With vdW-DF2, we obtain for the (100) surface of ordered GaAs0.8Sb0.2 (I-4, no. 82) (18.2 Å film) an ionization potential (IP) of 4.84 eV.
With DFT-r2SCAN, we obtain for a (100) slab of rubidium gold copper telluride (Rb2AuCuTe2) (about 8 Å thick (on the ordered crystal's own axes), with Tl for the outermost Rb) an ionization potential (IP) of 4.62 eV.
With LDA+U, we obtain for the (010) surface of calcium zinc oxide (Ca2ZnO3) (Immm, no. 71) (14.0 Å film) an ionization potential (IP) of 4.68 eV.
Calculations on the (010) surface of InGaTe3 (P21/c) (8.1 Å film) with DFT-r2SCAN yield an ionization potential (IP) of 5.59 eV.
Calculations on a 2D sheet of H2P2ZrO6 with r2SCAN+rVV10 yield an ionization potential (IP) of 6.91 eV.
Calculations on the (001) surface of pyrite-type LiO2 (9.6 Å film) with r2SCAN+D4 yield an ionization potential (IP) of 5.08 eV.
With HSE12s, we obtain for the (010) surface of CsNa2F3 (Immm) (6.9 Å film) an ionization potential (IP) of 7.67 eV.
With DFT-HSE06, we obtain for the (11-20) surface of beryllium zinc selenide (BeZn3Se4) (R3m, no. 160) (9.7 Å film) an ionization potential (IP) of 6.35 eV.
Calculations on the (001) surface of magnesium zirconium nitride (MgZrN2) (Pnma, no. 62) (11.1 Å film) with DFT (LDA) yield an ionization potential (IP) of 4.05 eV.
Calculations on the (100) surface of TeO2 (Ima2, no. 46) (10.4 Å film) with DFT-PBEsol (remark: doubtful: the cells may differ in a second way, such as a distortion that only some of them made, so their differences needn't come from the stated change) yield an ionization potential (IP) of 6.66 eV.
Calculations on a sheet of BiBr3 (P21/c) (1 layer) with r2SCAN+D3(BJ) yield an ionization potential (IP) of 7.47 eV.
Calculations on the (110) surface of cesium gold carbide (CsAuC2) (P4/mmm, no. 123) (6.7 Å film) with optB88-vdW yield an ionization potential (IP) of 4.75 eV.